{"compound": "amorphous multicomponent oxide with In, Ga and Zn cations in a mole ratio of 3:1:2", "system": "O atom (bonded to 3 In; to 4 In without the defect; 2.96 Å from the defect) at interstitial H (charge -1; as a hydroxyl; nearest metals Zn at 2.4 Å, Zn at 2.4 Å, In at 2.6 Å, In at 2.7 Å and In at 2.9 Å)", "method": "HSE06 on r2SCAN geometries", "remark": "such values missed their lab check; a learned potential made the glass; the structure isn't a minimum in HSE06; it may ionize in a larger cell; metals trap two of the electrons, and in HSE06 such forms are almost never as stable as charge +1; includes a lasting rearrangement of the glass", "nuclear quadrupole coupling constant C_Q of ¹⁷O [MHz]": 5.42}
{"compound": "amorphous In-Ga-Zn oxide (In:Ga:Zn = 2:2:1)", "system": "O atom (bonded to 3 In at 2.02 to 2.15 Å), defect-free, quenched sample 8", "method": "LAK on r2SCAN geometries", "remark": "such values missed their lab check; a learned potential made the glass", "nuclear quadrupole coupling constant C_Q of ¹⁷O [MHz]": 6.65}
{"compound": "non-crystalline InGaZnO₄ formed by cooling at 270 kelvin per picosecond", "system": "O atom (bonded to 3 In and 1 Zn at 1.94 to 2.33 Å), pristine, quenched model 5", "method": "r2SCAN", "remark": "such values missed their lab check; a learned potential made the glass", "nuclear quadrupole coupling constant C_Q of ¹⁷O [MHz]": 2.01, "EFG tensor asymmetry": 0.42}
{"compound": "amorphous In-Zn oxide (In:Zn = 2:1)", "system": "O atom (bonded to 3 In and 1 Zn; 2.99 Å from the defect) at an O vacancy holding one H (charge -1; as H on metal; the missing O was bonded to 3 In; nearest metals In at 1.5 Å, In at 2.1 Å, In at 2.4 Å, Zn at 2.4 Å and In at 3.6 Å)", "method": "r2SCAN", "remark": "such values missed their lab check; a learned potential made the glass; it may ionize in a larger cell; metals trap two of the electrons, and in HSE06 such forms are almost never as stable as charge +1; includes a lasting rearrangement of the glass", "nuclear quadrupole coupling constant C_Q of ¹⁷O [MHz]": 2.24, "EFG tensor asymmetry": 0.24}
{"compound": "a-Ga-Zn-O (cation ratio Ga:Zn = 1:1)", "system": "O atom (bonded to 2 Ga and 1 Zn; 2.74 Å from the defect) at an O vacancy holding two H (charge +2; as one H on metal and a hydroxyl; the missing O was bonded to 2 Ga and 2 Zn; nearest metals Ga at 1.8 Å, Zn at 2.6 Å, Zn at 2.9 Å, Ga at 3.0 Å and Zn at 3.1 Å)", "method": "r2SCAN", "remark": "such values missed their lab check; a learned potential made the glass", "nuclear quadrupole coupling constant C_Q of ¹⁷O [MHz]": 5.83, "EFG tensor asymmetry": 0.35}
{"compound": "amorphous In-Ga-Zn oxide (In:Ga:Zn = 4:1:1)", "system": "O atom (bonded to 4 In; to 3 In without the defect; 2.47 Å from the defect) at an O vacancy (charge +2; the missing O was bonded to 2 In and 1 Ga; nearest metals In at 2.1 Å, In at 2.2 Å, Ga at 2.2 Å, In at 3.2 Å and In at 3.9 Å)", "method": "r2SCAN", "remark": "such values missed their lab check; a learned potential made the glass", "nuclear quadrupole coupling constant C_Q of ¹⁷O [MHz]": 2.89, "EFG tensor asymmetry": 0.64}
{"compound": "amorphous multicomponent oxide with In, Ga and Zn cations in a mole ratio of 1:3:6", "system": "O atom (bonded to 1 Ga and 2 Zn; 2.81 Å from the defect) at an O vacancy (charge 0; the missing O was bonded to 1 Ga and 2 Zn; nearest metals Zn at 1.6 Å, Ga at 1.6 Å, Zn at 2.2 Å, Zn at 2.6 Å and Ga at 3.3 Å)", "method": "LAK on r2SCAN geometries", "remark": "such values missed their lab check; a learned potential made the glass", "nuclear quadrupole coupling constant C_Q of ¹⁷O [MHz]": 3.95}
{"compound": "amorphous In-Ga-Zn oxide (In:Ga:Zn = 5:1:3)", "system": "O atom (bonded to 3 In and 1 Ga at 1.86 to 2.39 Å), defect-free, quenched sample 3", "method": "HSE06 on r2SCAN geometries", "remark": "such values missed their lab check; a learned potential made the glass", "nuclear quadrupole coupling constant C_Q of ¹⁷O [MHz]": 2.17}
{"compound": "amorphous multicomponent oxide with In, Ga and Zn cations in a mole ratio of 1:1:2", "system": "O atom (bonded to 3 In and 1 Zn; 3.44 Å from the defect) at interstitial H (charge +1; as a hydroxyl; nearest metals Zn at 2.4 Å, Zn at 2.6 Å, Zn at 2.9 Å, In at 2.9 Å and In at 3.4 Å)", "method": "HSE06 on r2SCAN geometries", "remark": "such values missed their lab check; a learned potential made the glass", "nuclear quadrupole coupling constant C_Q of ¹⁷O [MHz]": 1.60}
{"compound": "a-In-Ga-O (cation ratio In:Ga = 1:1)", "system": "O atom (bonded to 3 Ga at 1.83 to 2.05 Å) (the higher in coupling of 2 such), pristine, quenched model 3", "method": "r2SCAN with semicore states", "remark": "such values missed their lab check; a learned potential made the glass", "nuclear quadrupole coupling constant C_Q of ¹⁷O [MHz]": 4.92}
{"compound": "Ga₂O₃ in the amorphous state", "system": "O atom (bonded to 2 Ga at 1.79 Å), pristine, quenched model 2", "method": "LAK on r2SCAN geometries", "remark": "such values missed their lab check; a learned potential made the glass; the sign means little, as η is near 1", "nuclear quadrupole coupling constant C_Q of ¹⁷O [MHz]": 4.39}
{"compound": "amorphous multicomponent oxide with In, Ga and Zn cations in a mole ratio of 2:1:1", "system": "O atom (bonded to 4 In; 2.78 Å from the defect) at interstitial H (charge +1; as a hydroxyl; nearest metals Zn at 2.5 Å, In at 2.5 Å, In at 2.6 Å, Ga at 2.7 Å and In at 3.1 Å)", "method": "HSE06 on r2SCAN geometries", "remark": "such values missed their lab check; a learned potential made the glass", "nuclear quadrupole coupling constant C_Q of ¹⁷O [MHz]": -2.07}
{"compound": "a-In-Ga-O (cation ratio In:Ga = 3:1)", "system": "O atom (neighbours Ga at 1.78 Å (which has 4 O), In at 2.15 Å (6 O), In at 2.15 Å (5 O); 3.81 Å from the defect) at interstitial H (charge -1; as H on metal; nearest metals In at 1.8 Å, In at 1.9 Å, Ga at 3.1 Å, In at 3.2 Å and In at 3.4 Å)", "method": "LAK on r2SCAN geometries", "remark": "such values missed their lab check; a learned potential made the glass; usually not the lowest form at this charge; includes a lasting rearrangement of the glass", "nuclear quadrupole coupling constant C_Q of ¹⁷O [MHz]": 4.04, "EFG tensor asymmetry": 0.71}
{"compound": "a-In-Zn-O (cation ratio In:Zn = 1:1)", "system": "O atom (bonded to 2 In and 2 Zn; 3.34 Å from the defect) at an O vacancy holding two H (charge +2; as one H on metal and a hydroxyl; the missing O was bonded to 3 In and 1 Zn; nearest metals Zn at 1.9 Å, In at 2.2 Å, In at 2.2 Å, In at 2.7 Å and Zn at 3.3 Å)", "method": "LAK on r2SCAN geometries", "remark": "such values missed their lab check; a learned potential made the glass; the structure isn't a minimum in HSE06", "nuclear quadrupole coupling constant C_Q of ¹⁷O [MHz]": -2.62}
{"compound": "amorphous multicomponent oxide with In, Ga and Zn cations in a mole ratio of 10:1:1", "system": "O atom (bonded to 4 In; 3.80 Å from the defect) at interstitial H (charge -1; as H on metal; nearest metals In at 1.8 Å, In at 2.1 Å, In at 2.8 Å, In at 2.8 Å and In at 2.8 Å)", "method": "LAK on r2SCAN geometries", "remark": "such values missed their lab check; a learned potential made the glass; usually not the lowest form at this charge", "nuclear quadrupole coupling constant C_Q of ¹⁷O [MHz]": 2.58}
{"compound": "amorphous multicomponent oxide with In, Ga and Zn cations in a mole ratio of 1:2:1", "system": "O atom (bonded to 3 Ga; 2.86 Å from the defect) at an O vacancy (charge +2; the missing O was bonded to 3 Ga; nearest metals Ga at 2.5 Å, Ga at 2.7 Å, Ga at 3.3 Å, Zn at 3.3 Å and Zn at 3.4 Å)", "method": "HSE06 on r2SCAN geometries", "remark": "such values missed their lab check; a learned potential made the glass; includes a lasting rearrangement of the glass", "nuclear quadrupole coupling constant C_Q of ¹⁷O [MHz]": 4.93}
{"compound": "amorphous multicomponent oxide with In, Ga and Zn cations in a mole ratio of 1:1:4", "system": "O atom (bonded to 4 Zn; to 1 In and 3 Zn without the defect; 2.30 Å from the defect) at interstitial H (charge -1; as a hydroxyl; nearest metals Zn at 2.5 Å, Zn at 2.6 Å, In at 2.7 Å, In at 2.8 Å and Zn at 2.9 Å)", "method": "r2SCAN", "remark": "such values missed their lab check; a learned potential made the glass; it may ionize in a larger cell; metals trap two of the electrons, and in HSE06 such forms are almost never as stable as charge +1", "nuclear quadrupole coupling constant C_Q of ¹⁷O [MHz]": 3.32, "EFG tensor asymmetry": 0.68}
{"compound": "amorphous Ga-Zn oxide (Ga:Zn = 5:1)", "system": "O atom (bonded to 2 Ga and 1 Zn at 1.84 to 1.98 Å), defect-free, quenched sample 1", "method": "r2SCAN with semicore states", "remark": "such values missed their lab check; a learned potential made the glass", "nuclear quadrupole coupling constant C_Q of ¹⁷O [MHz]": 6.11}
{"compound": "a-In-Ga-O (cation ratio In:Ga = 1:5)", "system": "O atom (bonded to 3 Ga; 3.16 Å from the defect) at interstitial H (charge +1; as a hydroxyl; nearest metals Ga at 2.3 Å, Ga at 2.4 Å, Ga at 2.5 Å, Ga at 2.8 Å and Ga at 3.4 Å)", "method": "r2SCAN", "remark": "such values missed their lab check; a learned potential made the glass; includes a lasting rearrangement of the glass", "nuclear quadrupole coupling constant C_Q of ¹⁷O [MHz]": 5.86, "EFG tensor asymmetry": 0.60}
{"compound": "amorphous multicomponent oxide with In, Ga and Zn cations in a mole ratio of 1:4:1", "system": "O atom (bonded to 2 Ga and 1 Zn; 3.52 Å from the defect) at interstitial H (charge -1; as H on metal; nearest metals Ga at 1.6 Å, Ga at 1.7 Å, Ga at 2.9 Å, Ga at 3.1 Å and Ga at 3.2 Å)", "method": "r2SCAN", "remark": "such values missed their lab check; a learned potential made the glass; usually not the lowest form at this charge; the sign means little, as η is near 1", "nuclear quadrupole coupling constant C_Q of ¹⁷O [MHz]": -4.79, "EFG tensor asymmetry": 0.95}
{"compound": "a-Ga-Zn-O (cation ratio Ga:Zn = 2:1)", "system": "O atom (bonded to 1 Ga and 2 Zn at 1.87 to 1.93 Å), pristine, quenched model 2", "method": "LAK on r2SCAN geometries", "remark": "such values missed their lab check; a learned potential made the glass", "nuclear quadrupole coupling constant C_Q of ¹⁷O [MHz]": 4.39}
{"compound": "amorphous multicomponent oxide with In, Ga and Zn cations in a mole ratio of 4:2:3", "system": "O atom (bonded to 3 In; 2.66 Å from the defect) at interstitial H (charge +1; as a hydroxyl; nearest metals Zn at 2.4 Å, In at 2.5 Å, Zn at 2.5 Å, In at 2.6 Å and In at 2.6 Å)", "method": "r2SCAN", "remark": "such values missed their lab check; a learned potential made the glass", "nuclear quadrupole coupling constant C_Q of ¹⁷O [MHz]": 6.05, "EFG tensor asymmetry": 0.22}
{"compound": "amorphous multicomponent oxide with In, Ga and Zn cations in a mole ratio of 1:3:2", "system": "O atom (bonded to 3 In and 1 Zn at 2.02 to 2.23 Å), pristine, quenched model 2", "method": "LAK on r2SCAN geometries", "remark": "such values missed their lab check; a learned potential made the glass", "nuclear quadrupole coupling constant C_Q of ¹⁷O [MHz]": -2.01}
{"compound": "amorphous multicomponent oxide with In, Ga and Zn cations in a mole ratio of 2:1:3", "system": "O atom (bonded to 1 In and 3 Zn; 3.43 Å from the defect) at interstitial H (charge -1; as H on metal; nearest metals In at 1.7 Å, Ga at 2.6 Å, Zn at 2.7 Å, Ga at 2.8 Å and Zn at 3.1 Å)", "method": "r2SCAN", "remark": "such values missed their lab check; a learned potential made the glass; usually not the lowest form at this charge; includes a lasting rearrangement of the glass; the sign means little, as η is near 1", "nuclear quadrupole coupling constant C_Q of ¹⁷O [MHz]": -1.57, "EFG tensor asymmetry": 0.96}